DFT results

[HSE06+D3] AsCl₅ (arsenic pentachloride) [C2/m, #12]: lattice constant a = 16.45 Å, lattice constant b = 7.910 Å, lattice constant c = 9.388 Å, density = 2.450 g/cm³, mean distance to the nearest neighbour = 2.193 Å, β of the conventional cell = 122.9 °